Within r2SCAN meta-GGA, the (111) surface plane of Heusler MgPd₂Sb is found to have a surface energy of 0.97 J/m².